Calculated properties

Q: What does r2SCAN ΔSCF on r2SCAN+rVV10 geometries give for a C atom (in C8H21HfN2O; bonded to 2 H, N and C; one of 4 alike) of the adsorbed product of the step O-Hf(NEt2)3* + H2O → O-Hf(NEt2)2(OH)* + HNEt2 (earlier: Hf(NEt2)4 binds at O-H and loses NEt2 as HNEt2) on (101) face of alpha-cristobalite SiO₂ carrying 4.9 hydroxyls per square nanometre as single silanols (θ = 0.61 nm⁻²) (remark: not checked against measurements; the product may have lower forms)?
A: The core-level C 1s binding-energy shift (relative to C bonded to 2 H, N and C in gaseous Hf(NEt2)4) is -0.06 eV, the initial-state part of the C 1s shift (relative to C bonded to 2 H, N and C in gaseous Hf(NEt2)4) is 0.39 eV and the final-state (screening) part of the C 1s shift (relative to C bonded to 2 H, N and C in gaseous Hf(NEt2)4) is -0.45 eV.